DFT results

[LDA] ordered Cd₀.₆₂₅Hg₀.₃₇₅S₀.₈₇₅Se₀.₁₂₅ [R3m, #160], +4.5% uniaxial deformation along [0001]: calculated band gap = 0.00 eV